trigonal SnGd2O2Br4 in P-3m1, #164 | r2SCAN+rVV10, calibrated | ¹¹⁹Sn Mössbauer isomer shift 4.24 mm/s
orthorhombic RbCsPo2O5 in Amm2, #38 | r²SCAN | magnetic moment 0.00 μB/atom
SrThO3 in Pnma | HSE06 | calculated lowest direct bandgap 5.49 eV
orthorhombic MoO3 in Pmc21, #26 | r2SCAN+rVV10 | calculated density 4.38 g/cm³ | signed distance to the hull of all other phases (positive above) 25 meV atom⁻¹ | cohesive energy per atom 5.71 eV per atom [experiment: MoO3 (orthorhombic, Pnma): density 4.692 g/cm³, cohesive energy 2136 kJ/mol (atomization energy at 0 K)]